With RPBE//rev-vdW-DF2, we obtain for the reaction Ru(cymene)(chd)* → Ru(cymene)* + chd* on Ru(10-15) (chd: 1,3-cyclohexadiene, cymene: p-cymene) (remark: this method puts whole depositions too far uphill) a ΔE_rxn (species adsorbed separately) of -1.01 eV.

Calculations on HfCl4 adsorbed on a full inhibitor layer of acetylacetone (enol) (bound by Hacac + OH* → C5H7O2* + H2O; 2.0 per nm²), less one molecule per cell, on amorphous TiO2 surface with an OH density of 4.1 nm⁻² (1.46 nm² cell) with optB88-vdW//r2SCAN+rVV10 (remark: not checked against measurements; a better pose may have been missed; one patch of a glass that a learned potential made) yield a non-dissociative adsorption energy (negative if bound) of -1.64 eV.

With PBE0-D3(BJ)//ωB97X-D3(BJ), we obtain for CBr2I⁻ formation by electron attachment to gas-phase CClBr2I with loss of a neutral chlorine atom (remark: not checked against measurements) an Eth (thermochemical, 0 K) of 0.55 eV.

With r2SCAN+rVV10, we obtain for the band of the skeletal bend at CH bonded to two C and Hf (mixed with the bend of CH bonded to two C and Hf; skeletal bend at Hf bonded to five C, N and two O; 2 modes per cell) at the reacting site after the step O-H* + O-Hf(C5H5)(NMe2)2* → (O)2Hf(C5H5)(NMe2)* + HNMe2 (earlier: HfCp(NMe2)3 binds at O-H and loses NMe2 as HNMe2) on a-SiO2 (4.1 OH/nm²) (1.5 nm² cell) (remark: not checked against measurements; one small patch, and a learned potential made the glass; the product may have lower forms) an IR intensity per cell from the dynamic dipole normal to the surface of 0.2 km/mol.

Calculations on the K_Mo defect in 2H-molybdenum disulphide (space group #194) with r2SCAN+rVV10 yield a Bader charge on K for defect charge state q = 0 of 0.66 e, a Bader charge on K for defect charge state q = -2 of 0.62 e and a Bader charge on K for defect charge state q = -3 of 0.61 e.

With r2SCAN with HSE06 band edges, we obtain for the Au_i defect in wurtzite aluminum nitride (remark: a lower state may be missing; a charge may not be stable) a ZPL for capture of a valence-band hole (initial charge state 0) of 4.23 eV, a Franck–Condon relaxation energy on hole trapping by the 0 charge state of 1.18 eV, a mean phonon energy Eph for capture of a hole by the 0 charge state of 67 meV, a classical hole capture barrier (q = 0) of 1.97 eV and a photoluminescence linewidth at 300 K for recombination of a valence-band hole with the defect in charge state 0 of 0.72 eV.

Calculations on a gain peak (mostly the antisymmetric deformation of CH3 bonded to N) in the infrared difference spectrum (after less before, reacting groups only, field normal to the surface, 20 cm-1 line width) of the step Ge-H* + Hf(NEtMe)4 → Ge-Hf(NEtMe)3* + HNEtMe on (2×1)-reconstructed Ge(100) surface with each dimer atom capped by a single H (1.3 nm² cell) with r2SCAN+rVV10 (remark: not checked against measurements; this method's intensities are noisy on Si and Ge, and weak ones by twofold or more; the product may have lower forms) yield an infrared intensity per cell of a single line as high as the gain peak of 8.0 km/mol.

Calculations on the Al–O complex, with Al substituting for Si and O sitting off-center in the Ni vacancy, in nickel monosilicide (space group #62) (MnP type structure, 96-site supercell, 3.64 Å apart, on lattice sites 4.09 Å apart, sharing no host neighbours, O beside 3 Si) with r2SCAN yield a change in relaxation volume upon pair formation of -0.1 Å3, a greatest distance moved by a host atom of 0.29 Å, a Bader charge on Al of 1.91 e, a d_min(Al-Ni) of 2.35 Å, a displacement of Al from the ideal lattice site of 0.08 Å and a Bader charge on O of -1.74 e.

With LAK on r2SCAN geometries, we obtain for an O atom (bonded to 3 Ga; 3.45 Å from the defect) at interstitial H (charge -1; as a hydroxyl; nearest metals Ga at 2.5 Å, Ga at 2.6 Å, Ga at 2.6 Å, Ga at 2.7 Å and Ga at 3.0 Å) in amorphous Ga2O3 (remark: such values missed their lab check; a learned potential made the glass; metals trap two of the electrons, and in HSE06 such forms are almost never as stable as charge +1) a ¹⁷O quadrupolar coupling constant C_Q of 5.70 MHz.

Calculations on perovskite-structured CaGeO3 (stress-free, space group Pnma) with r2SCAN+rVV10 (remark: not checked against measurements) yield an average length of the bonds to calcium of 2.450 Å, a shortest Ca bond length of 2.315 Å, a CN_eff(Ca) of 8.2, a maximum displacement of calcium atoms from their ideal sites of 0.19 Å, an average length of the bonds to germanium of 1.899 Å and a shortest Ge bond length of 1.896 Å.

With PBE0-D3(BJ)//ωB97X-D3(BJ), we obtain for gaseous Hf(OH)4 (name: tetrahydroxohafnium) (remark: not checked against measurements) a vertical IE of 10.52 eV and an IP_ad of 10.22 eV.

Calculations on an isolated system of one neutral oxygen atom and one neutral cadmium atom (lowest electronic state found, relative to the separate atoms) with scalar-relativistic ωB97M-V (remark: not checked against measurements) yield an interaction energy at a separation of 1.8 Å of -0.584 eV and an interaction energy at a separation of 2 Å of -1.033 eV.

With ωB97M-V/C-PCM//B3LYP-D4, we obtain for the aqueous oxidation of the Si-H bond of Si(SiH3)(CH3)(OH)-H (a cluster model of silicon with carbon) by peracetic acid (3 further explicit waters, etchant at 1 mol/L, multistep oxidation) (remark: this method missed its lab check) a complexation free energy at 25 °C (reactant complex minus separated reactants) of 23.7 kJ mol⁻¹, a ΔG of TS1 for Si-O bond formation at 25 °C with respect to the separate reactants of 107.2 kJ mol⁻¹, a ΔG(INT) vs. separated reactants (adduct, 25 °C) of 96.2 kJ mol⁻¹, a ΔG(isolated reactants → TS2) at 25 °C (H-O forms while Si-H and O-O break in TS2) of 126.1 kJ mol⁻¹ and a Gibbs free energy of the product complex relative to the separated reactants at 25 °C of -429.5 kJ mol⁻¹.

With r2SCAN with HSE06 band edges, we obtain for the Gd_C defect in 3C-silicon carbide (in the growth that favours it most, with chemical potentials relative to the elements of -1.19 eV for Gd and 0 eV for C) (remark: not converged with the cell's size; the guest's 4f shell is frozen; not checked against measurements) a formation energy (charge +2, Fermi level at VBM) of 8.12 eV and a defect formation energy E^f for a mid-gap Fermi level of 10.35 eV.

With ωB97M-V//r2SCAN+rVV10 with a CCSD(T) cluster correction, we obtain for the reaction SiH4(g) + Cl* → H* + SiH3Cl(g) (exchange with a surface group; the two bonds swap partners) at a surface Si atom on Cl-terminated Si0.75Ge0.25(001)-(2×1) at the in-plane lattice parameter of Si (−1.0% strain) (2.36 nm² cell) (remark: not checked against measurements; one random arrangement of the alloy) an adsorption energy before reaction, E(adsorbed) − E(separated) of -0.15 eV, a reaction energy with both reactants and products at infinite separation of -0.03 eV and an energy of the adsorbed products relative to the separated reactants, before desorption of -0.12 eV.

With r2SCAN+rVV10, we obtain for the reaction [C5H7O2]* + HfCp2Me2 → Me* + [C5H7O2]Hf(C5H5)2Me* (HfCp2Me2 = bis(cyclopentadienyl)dimethylhafnium) at a full inhibitor layer of acetylacetone (enol) (bound by Hacac + OH* → C5H7O2* + H2O; 3.3 per nm²) on amorphous HfO2 surface with an OH density of 6.7 nm⁻² (1.19 nm² cell) (remark: not checked against measurements; a higher saddle may lie on the way; an unconfirmed saddle; one patch of a glass that a learned potential made) a TS energy relative to separated reactants of 1.20 eV and an activation barrier from the adsorbed state of 1.84 eV.

Calculations on the W_i defect in CuAu-ordered Ga0.5Al0.5As (an ordered alloy) with r2SCAN with HSE06 band edges (remark: a lower state may be missing) yield a zero-phonon line for electron capture in charge state +1 of 0.93 eV, a lattice reorganization energy λ (e⁻ capture, initial q = +1) of 0.13 eV, a mean phonon energy Eph for capture of an electron by the +1 charge state of 32 meV, a lower bound on the electron–phonon coupling strength (Huang–Rhys S) for electron capture at defect charge +1 of 3.9, a classical barrier for electron capture by multiphonon emission at a center of charge +1 of 1.26 eV and an emission linewidth at 300 K for electron capture by the +1 charge state of 0.20 eV.

With scalar-relativistic r2SCAN, we obtain for an isolated system of one neutral beryllium atom and one neutral scandium atom (lowest electronic state found, spin-unrestricted) an expectation value of the total spin-squared operator S² at r = 0.07 Å of 8.76, an expectation value of the total spin-squared operator S² at r = 0.1 Å of 8.75, an expectation value of the total spin-squared operator S² at r = 0.125 Å of 0.75, an expectation value of the total spin-squared operator S² at r = 0.15 Å of 0.75, an expectation value of the total spin-squared operator S² at r = 0.2 Å of 0.75 and an expectation value of the total spin-squared operator S² at r = 0.25 Å of 0.75.

Calculations on TiF(OH)⁻ formation by electron attachment to gas-phase TiF2(OH) with loss of a neutral fluorine atom with CCSD(T)//ωB97X-D3(BJ) (remark: not checked against measurements) yield an Eth (thermochemical, 0 K) of 5.69 eV.

With transition-state theory on optB88-vdW//r2SCAN+rVV10, we obtain for the reaction [C6H6N]* + Hf(NMe2)4 → NMe2* + [C6H6N]Hf(NMe2)3 (Hf(NMe2)4 = tetrakis(dimethylamido)hafnium) at a full inhibitor layer of aniline (bound by aniline + OH* → C6H6N* + H2O; 3.6 per nm²), less one molecule per cell, on wurtzite-structure (B4) CoO(0001) with 5.7 bridging OH per nm², standing in for the native oxide of cobalt (1.40 nm² cell, gas at 10 Pa) (remark: not checked against measurements; a higher saddle may lie on the way; from a constrained structure, not a true saddle; the products lie above the transition state; the top may be a constrained point on the way into the layer; this method nearly closes the oxide's gap; with estimated vibrations) an Arrhenius activation energy of the reaction from the adsorbed state at 250 °C of 0.67 eV, a common logarithm of the forward reaction rate coefficient (per second, from the adsorbed state) at 250 °C of 5.6 and a decadic logarithm of the reaction probability per incident molecule at 250 °C of -3.9.

Calculations on H_i–Va_Ga in IGZO (space group #10) (Ga and Zn ordered in rows, charge -1, spin 1/2, about C1 symmetry) with HSE06 (remark: this charge is never the stable one) yield a N↑ − N↓ summed over all Ga atoms of -0.01 electrons, a N↑ − N↓ summed over all H atoms of 0.00 electrons, a N↑ − N↓ summed over all In atoms of 0.00 electrons, a N↑ − N↓ summed over all O atoms of 0.99 electrons and a N↑ − N↓ summed over all Zn atoms of 0.02 electrons.

With TASK, we obtain for oxygen vacancy near the a-HfO2/a-InGa3Zn2O8 interface (6.3 Å into the amorphous InGa3Zn2O8 from interface 1) (remark: one site in one model; a metastable level in HSE06; the glass itself may hold the carrier; a nearby site is lower; a lower state of another sort isn't counted; a lower structure may be missing; the same calculation in HSE06 missed its lab check) a (+2/+1) charge transition level above the VBM of amorphous InGa3Zn2O8 of 1.99 eV.

With r2SCAN, we obtain for the O atom (of those within 4 Å) whose 1s level changes most at interstitial H (charge -1) in amorphous In-Zn oxide (In:Zn = 1:1) (remark: such values missed their lab check; a learned potential made the glass; some sites may ionize in a larger cell; some sites include a lasting rearrangement of the glass; most sites probably have a lower form) an absolute value of C_Q(¹⁷O), averaged over the 3 sites with 3 In + 1 Zn coordination of 2.82 MHz.

With rev-vdW-DF2//r2SCAN+rVV10, we obtain for the reaction Cl* + H* → HCl(g) (recombinative desorption) at neighbouring atoms of two dimers in one row (Si-Cl and Si-H) on otherwise clean Si0.5Ge0.5(001)-2×1, strained to the lattice of Si (−2.0%) (2.36 nm² cell) (remark: not checked against measurements; one random arrangement of the alloy) a reaction energy to the separated products of 2.38 eV, a pre-desorption reaction energy (to adsorbed products) of 2.01 eV and an energy of desorption of the gaseous product of 0.38 eV.